MoP (molybdenum phosphide) [P6̄m2, #187], tungsten interstitial defect (Wᵢ) by RPBE on r²SCAN geometries (remark: not checked against measurements; it pushes an atom of Mo off its site) => E_sol(W) vs. bulk W 7.66 eV
amorphous indium-gallium oxide (1:5 In:Ga), Ga atom (neighbours O at 1.80, 1.83 and 1.85 Å; H at 1.71 Å; nearest metal Ga at 3.04 Å; 1.71 Å from the defect) at an O vacancy holding two H (charge +2; as one H on metal and a hydroxyl; the missing O was bonded to 3 Ga; nearest metals Ga at 1.9 Å, Ga at 1.9 Å, Ga at 3.1 Å, Ga at 3.8 Å and Ga at 3.9 Å) by r2SCAN (remark: not checked against measurements; a learned potential made the glass; without the cell's charged background, about 0.2 eV higher per unit of positive charge; with the core hole its sign may differ) => initial-state Ga 1s core-level binding energy shift relative to the Ga average in the defect-free film 0.61 eV, Ga 1s BE shift (initial state only, same atom, defective minus pristine) 0.55 eV
(Zn, La) co-substituted perovskite SrHfO₃ (1 Zn on Hf sites and 2 La on Sr sites per 8 formula units), lowest-energy configuration found, zero stress, space group P1, pseudocubic axes with a ≤ b ≤ c by LDA (remark: the same calculation in r2SCAN+rVV10 missed its lab check) => soft-mode wavenumber along a 132 cm^-1, wavenumber of the soft transverse optical phonon polarised along b 243 cm^-1, frequency of the soft mode polarized along c 243 cm^-1, soft-mode fraction of the ionic dielectric constant along a 0.15, soft-mode fraction of the ionic dielectric constant along b 0.09, soft-mode dielectric strength normalised to the sum over all polar phonons (E ∥ c) 0.10
amorphous gallium-zinc oxide (1:2 Ga:Zn), Ga atom (bonded to 4 O at 1.82 to 1.88 Å), defect-free, melt-quenched sample 6 by HSE06 on r²SCAN geometries (remark: such values missed their lab check; a learned potential made the glass) => NQCC C_Q for Ga-71 -7.6 MHz
thermal ALD of NiAl on Al-terminated NiAl(100) from Ni(iPr-dad)2, then AlH3(N(CH3)3), doses: 10 Pa for 2 s then 100 Pa for 10 s, with 5 s purges, iPr-dad: 1,4-diisopropyl-1,4-diazabutadiene by a mean-field microkinetic model on r²SCAN+rVV10//rev-vdW-DF2 (worse than guessing on published processes) (remark: this model missed its lab check; the model has no sink for the precursor's carbon, so any that stays limits growth; the cycles deposit an excess of the co-reactant's metal, with solid C favoured; the co-reactant alone keeps depositing its own metal) => net Al deposition per ALD cycle at 200 °C 1400 atoms/nm², net Ni deposition per ALD cycle at 200 °C 0.013 atoms/nm²
clean CoO(100), ligand transfer O* + SF4 → O-SF3* + F*, which hands F to a top Co atom (originally bonded to 5 O), 1.42 nm² surface cell by HSE06-D3(BJ)//r²SCAN+rVV10 (remark: not checked against measurements; a higher saddle may lie on the way; includes a rearrangement of the surface) => reverse activation energy 0.44 eV
HfZrO₄ (HZO) [Pc, #7], nitrogen–nitrogen defect pair (NO–NO), ordered alloy, ground-state structure in each charge state by HSE06 (remark: the spin is unsure; not checked against measurements) => shift of the defect formation energy on -1.5% hydrostatic volume change, q = +2, Fermi level pinned at the valence band maximum 156 meV, shift of the defect formation energy on +1.5% hydrostatic volume change, q = +2, Fermi level pinned at the valence band maximum -163 meV, change in defect formation energy at -2% biaxial strain in the (001) plane for charge state +2, with the Fermi level at the VBM 226 meV, change in defect formation energy at +2% biaxial strain in the (001) plane for charge state +2, with the Fermi level at the VBM -230 meV, formation energy change ΔE_form at the VBM for defect charge +2 (uniaxial stress ∥ [100], -1% strain) 35 meV, formation energy change ΔE_form at the VBM for defect charge +2 (uniaxial stress ∥ [100], +1% strain) -34 meV
β-Si₃N₄(0001) functionalized with NH₂ at 6.0/nm² and NH at 6.0/nm², band of the symmetric N-H stretch of weakly hydrogen-bonded NH2 bonded to Si (2 modes per cell) at the reacting site after the step N-H* + HfI4 → N-HfI3* + HI, cell area 1.5 nm² by PBEsol (remark: such values missed their lab check in r2SCAN+rVV10; the product may have lower forms) => intensity-weighted ⟨ν̃_harm⟩ 3285 cm^-1
germanium dangling bond with two Si back-bonds and one Ge back-bond near the SiO₂/Si₀.₅Ge₀.₅(001) interface, Si₀.₅Ge₀.₅ relaxed, 0.5 Å into the Si0.5Ge0.5 from interface 2, total charge 0, reaction: Ge-H + H2O → Ge-OH + H2 by HISS + transition-state theory with a kT/h prefactor (remark: one path at one site in one model; not checked against measurements) => base-10 logarithm of the zero-point-corrected forward rate in s⁻¹ at 125 °C -16.2, base-10 logarithm of the zero-point-corrected forward rate in s⁻¹ at 400 °C -4.1
monoclinic ZrO2 [P21/c], Nb on Zr's site next to interstitial H, charge -1, spin 1/2, about C1 symmetry, nucleus: Nb with 1 H at 1.77 Å and 7 O at 2.08 to 2.34 Å, part of the defect and with the most spin by HSE06 (remark: transition-metal guests' couplings missed their lab check; much of the isotropic part may be the PAW potential's error; the PAW potential put a test molecule's isotropic part far off; the orbital term is left out, and may be large) => ⁹³Nb principal hyperfine coupling constant of smallest magnitude -170 MHz, ⁹³Nb principal hyperfine coupling constant of intermediate magnitude -252 MHz, largest-magnitude principal value of the ⁹³Nb hyperfine tensor -505 MHz, core-polarisation contribution to A_iso(⁹³Nb) -49.2 MHz
alpha-quartz GeO2 [P3121], Hf on Ge's site next to a vacancy of Ge, charge -1, spin 1/2, about C1 symmetry, nucleus: O with 1 Ge at 1.70 Å and 1 Hf at 2.02 Å, part of the defect, 3.42 Å from the atom with the most spin by r²SCAN on HSE06 geometries => ¹⁷O quadrupolar coupling constant CQ -6.27 MHz, atomic spin population (Voronoi partitioning) 0.000 electrons
H/Ge(110) at a coverage of one H on every top-layer Ge atom, etch step (*Ge)(*GeH)2GeF + HF(g) + NH3(g) → (*GeH)2GeF2 + *GeH + NH3(g) (HF breaking the Ge-Ge back bond, with NH3 as the proton's relay), 1.36 nm² surface cell by RPBE//r²SCAN+rVV10 (remark: r2SCAN+rVV10 missed its lab check on barriers; a higher saddle may lie on the way; a lower path may exist; the saddle covers only a later part of the step) => activation energy from the adsorbed state 1.95 eV, saddle-point energy relative to the separated-reactant asymptote 1.35 eV